DFT results

amorphous HfO2 film surface with an areal OH density of 6.7/nm², reaction ZnEt2 → ZnEt* + Et* (ZnEt2 = diethylzinc), 1.19 nm² cell
functional: HSE06-D3(BJ)//r2SCAN+rVV10
remark: r2SCAN+rVV10 missed its lab check on barriers; one patch of a glass that a learned potential made
barrier height measured from the adsorbed state: 0.57 eV
transition-state energy relative to the separated reactants: -0.59 eV

amorphous SiO2 film surface with an areal OH density of 4.1/nm², reaction C6H15Si* + H2O → C6H16OSi + H* at a full inhibitor layer of butyl(dimethylamino)dimethylsilane (bound by SiMe2(nBu)(NMe2) + H* → SiC6H15* + C2H7N; 2.1 per nm²), 1.45 nm² cell, gas at 10 Pa
functional: transition-state theory on HSE06-D3(BJ)//r2SCAN+rVV10
remark: r2SCAN+rVV10 missed its lab check on layers' densities and losses; a higher saddle may lie on the way; one patch of a glass that a learned potential made; the slab has a lower form
kB T² d ln k/dT for the reaction from the adsorbed state at 250 °C: 1.46 eV
log10 k_fwd (k_fwd in s⁻¹, adsorbed reactant) at 250 °C: -1.7
log10 of the reverse rate constant in s⁻¹ at 250 °C: -0.6
log10 of the reactive sticking coefficient at 250 °C: -15.5

NH-terminated TiN(111) (a full NH monolayer on the sites of the next N layer), reaction N-H* + MoOCl4 → N-MoOCl3* + HCl, 0.93 nm² cell
functional: r2SCAN+rVV10
remark: this method missed its lab check on barriers; crowded by its periodic images; its electronic state is in doubt; the adsorbed molecule is an ion; the path was followed in a higher electronic state; the saddle may be that of another motion
barrier height measured from the adsorbed state: 2.34 eV

clean W(110), reaction Hf(NMe2)4 → C8H23HfN4* + H* (by C-H scission; Hf(NMe2)4 = tetrakis(dimethylamido)hafnium) at a full inhibitor layer of FC6H4NH2 (bound by FC6H4NH2 → C6H5NF* + ½ H2; 2.7 per nm²), less one molecule per cell,, 1.48 nm² cell, gas at 10 Pa
functional: transition-state theory on r2SCAN+rVV10
remark: not checked against measurements; assumes that the H is carried off; with estimated vibrations
log10 of the net rate per site in s⁻¹ at 150 °C, ignoring competing reactions: 4.1
log10 of the net rate per site in s⁻¹ at 250 °C, ignoring competing reactions: 4.0
log10 of the net rate per site in s⁻¹ at 350 °C, ignoring competing reactions: 3.1

clean Ru(0001), reaction Ru(tmm)(CO)3 → Ru(tmm)(CO)3* (between the inhibitors; Ru(tmm)(CO)3 = tricarbonyl(trimethylenemethane)ruthenium) at a full inhibitor layer of FC6H4NH2 (bound by FC6H4NH2 → C6H5NF* + ½ H2; 2.5 per nm²), less one molecule per cell,, 1.57 nm² cell
functional: rev-vdW-DF2//r2SCAN+rVV10
remark: not checked against measurements; the top may be a constrained point on the way into the layer
transition-state energy relative to the separated reactants: 0.15 eV
barrier height measured from the adsorbed state: 0.36 eV

clean Cu(111), reaction SiC4H11* → C4H9* + SiH* + H* at a full inhibitor layer of butylsilane (bound by SiH3(nBu) → SiC4H11* + ½ H2; 6.1 per nm²), 1.48 nm² cell
functional: r2SCAN+rVV10
remark: a surface atom is also pulled from its site
Si–C separation at the saddle point for the bond that breaks: 2.73 Å
lower bound for the imaginary normal-mode frequency of the first-order saddle point: 110 cm^-1
ΔE_ZPE‡: 0.00 eV